Computed values

With r²SCAN, we obtain for LaNi₃Pt₂ [Cmmm, no. 65] a real permittivity ε′ at 633 nm of -5.1 and an ε″(633 nm) of 26.

With r2SCAN+U shifted to the HSE06 gap, we obtain for CuFe2(AsO4)2(OH)2 [P-1] a refractive index n at 32° from [100] (λ = 589 nm) of 1.85, a refractive index (589 nm, 38° from c) of 1.91 and a refractive index at 589 nm for light polarized at 46° to b of 1.92.

Calculations on LaY₂Pd₂AgIn₃ [Amm2, no. 38] with r²SCAN yield a V_zz(Pd) of 16.0 ×10²¹ V/m², a η_Q(Pd) of 0.15, a magnitude of the Pd quadrupole coupling constant of 256 MHz, a highest pure quadrupole resonance frequency of palladium of 76.4 MHz, a V_zz(Ag) of 4.21 ×10²¹ V/m² and a η_Q(Ag) of 0.20.

With r²SCAN, we obtain for CaCrO₄ [I4₁/amd, no. 141] an electron effective mass of 1.50 m₀.

With r²SCAN, we obtain for La₂RhPt₄Sn₃ [P4̄m2, no. 115] a product of resistivity and electron mean free path along the least favourable axis of 42.4 ×10⁻¹⁶ Ω m².

Calculations on CuZnGa [Pnma, no. 62] with r²SCAN yield a Cu-3d N(E_F) per eV per Cu atom of 0.079, a Zn-3d N(E_F) per eV per Zn atom of 0.010, a Ga-4s N(E_F) per eV per Ga atom of 0.057 and a Ga-4p N(E_F) per eV per Ga atom of 0.49.

Calculations on Sb₃TeSe₆ [P2₁/m, no. 11] with r2SCAN+rVV10 yield an average QTAIM charge of Sb of 1.00 e, an average QTAIM charge of Te of 0.63 e and an average QTAIM charge of Se of -0.60 e.

Calculations on In₂UBr₂Cl₄ [C2/m, no. 12] with r2SCAN+U yield a U–Cl nearest-neighbor distance of 2.64 Å, a U–Br nearest-neighbor distance of 2.79 Å and an In–Cl nearest-neighbor distance of 3.06 Å.

With r²SCAN, we obtain for Y₂Au₃Ga₆ [P6̄2m, no. 189] an Y-4d N(E_F) per eV per Y atom of 0.75, an Au-5d N(E_F) per eV per Au atom of 0.069, a Ga-4s N(E_F) per eV per Ga atom of 0.038 and a Ga-4p N(E_F) per eV per Ga atom of 0.29.

With r2SCAN+rVV10, we obtain for CsK₂Cd₂Cl₇ [I4/mmm, no. 139] an in-plane (ab) electron effective mass of 0.37 m₀ and a m_e* along c of 1.7 m₀.

Calculations on Sr₄Zn₃F₁₄ [P6̄2m, no. 189] with GW (G₀W₀@r2SCAN) yield a computed E_g^dir of 9.47 eV, a quasiparticle weight at the valence band maximum of 0.81, a QP weight at the CBM of 0.88, a computed E_g (with SOC) of 9.40 eV and a computed minimum direct band gap with spin-orbit coupling of 9.45 eV.

Calculations on YAuSnS₃ [Cmcm, no. 63] with r²SCAN yield an electron effective mass of 0.45 m₀.